DFT results

Cd3Zn5Te8 (Cm), Sb substituting for Te (site 6 of 8), 1 in 24 by DFT-LDA -> calculated HOMO-LUMO gap 0.000 eV
tetragonal Zn2TiO4, point defect Mo_Ti, on 1 of 4 sublattice sites by HSE06 hybrid DFT -> calculated HOMO-LUMO gap 1.914 eV, total magnetization of the cell 2 Bohr magnetons, maximum atom-resolved spin moment 1.669 Bohr magnetons
tetragonal ordered Hf0.5Ti0.5B2 (I-4m2, #119), point defect Ag_Ti, on 1 of 9 sublattice sites by r²SCAN+rVV10+SOC -> calculated HOMO-LUMO gap 0.000 eV
rhombohedral In4Ga3P2As5 (R3m, #160), neutral point defect V_As (site 1 of 5), 42-atom host supercell by PBEsol0 (remark: doubtful) -> calculated HOMO-LUMO gap 0.000 eV, total magnetization of the cell 0.500 Bohr magnetons, maximum atom-resolved spin moment 0.076 Bohr magnetons
PbCo2F6 (P-31m), neutral F vacancy, 27-atom cell by r2SCAN meta-GGA (remark: doubtful: two programs disagree under PBEsol) -> calculated HOMO-LUMO gap 0.969 eV
tetragonal In5Ga2N7 (I-4m2, #119), point defect As_N (site 1 of 4), 7.14% As doping by optB88-vdW -> calculated HOMO-LUMO gap 0.000 eV
triclinic Y3BiO3 (P-1, #2), point defect Se_O (site 3 of 3), on 1 of 12 sublattice sites by AM05 -> calculated HOMO-LUMO gap 0.188 eV
monoclinic ordered PbS0.25Se0.5Te0.25 (P2/m, #10), point defect Sb_Te, on 1 of 4 sublattice sites by DFT-LDA -> calculated HOMO-LUMO gap 0.000 eV
rhombohedral ordered W0.8Mo0.2S2 (R3m, #160), neutral point defect V_W (site 4 of 4), 45-atom host supercell by r²SCAN+D3(BJ) -> calculated HOMO-LUMO gap 0.097 eV
InGa3As2Sb2 (C2) by SCAN+rVV10 -> calculated HOMO-LUMO gap 0.000 eV
trigonal ordered Hf0.75Zr0.25S0.5Se1.5 (P3m1, #156), point defect N_S (site 1 of 2), on 1 of 8 sublattice sites by r²SCAN+rVV10 -> calculated HOMO-LUMO gap 0.000 eV
monoclinic In2Al5As4Sb3 (Cm, #8), neutral point defect V_In (next to 3 As and 1 Sb), 42-atom host supercell by r2SCAN meta-GGA -> calculated HOMO-LUMO gap 0.000 eV
trigonal ordered W0.5Mo0.5AsBr (P3m1, #156), neutral point defect V_As (next to 3 Mo), 24-atom host supercell by DSH (remark: doubtful: the moment doesn't fit the electron count, so bands are partly filled on this k-mesh) -> calculated HOMO-LUMO gap 0.000 eV, total magnetization of the cell 1.5 Bohr magnetons, maximum atom-resolved spin moment 0.663 Bohr magnetons
kesterite Cu2ZnSnS4, point defect Ca_Sn, on 1 of 4 sublattice sites by DFT (PBEsol) -> calculated HOMO-LUMO gap 0.000 eV
trigonal InGa5N3As3 (P3m1, #156) by r2SCAN meta-GGA -> calculated HOMO-LUMO gap 0.000 eV
wurtzite GaP (P6_3mc, #186), point defect Se_Ga, 6.25% Se doping by revPBE0 -> calculated HOMO-LUMO gap 1.235 eV, total magnetization of the cell 1 Bohr magnetons, maximum atom-resolved spin moment 0.254 Bohr magnetons